Computed values

1. NbMoSi₄ (space group F222, no. 22), wavelength: 1550, thickness: 10: DFT-PBEsol metric chroma (C*) 3, flat-surface absorptance averaged over the solar spectrum 49 %, visible light transmittance of a film 10 nm thick 15 %, hyperbolic bandwidth 0.00 eV, reflectance contrast between polarisations at 1550 nm 7 points
2. Hf3InC (space group Pm-3m), wavelength: 633, thickness: 10: DFT-PBEsol metric chroma (C*) 10, flat-surface absorptance averaged over the solar spectrum 51 %, visible light transmittance of a 10 nm thick film 20 %, hyperbolic bandwidth 0.00 eV